At the r2SCAN level, the (111) facet of ZrPt2Zn (No. 225) shows a surface formation energy of 1.50 J/m^2.
According to DD-r2SCANH, Si(HPO3)2 (No. 147) has a lowest direct band-to-band transition energy minus band gap in DD-r2SCANH of 0.18 eV.
According to r2SCAN, Nb3NiSi3 (No. 71) has a magnetic moment per atom of 0.00 μB per atom.
At the HSE06 level, hBN with C on B(-1,0) B(1,1) N(-1,-1) N(0,0) shows an E_ZPL of 3.435 eV, a total HR factor (S) of 1.70, a change in permanent dipole moment Δμ of 8.69 D and a ground-state-to-triplet energy gap of 2.80 eV.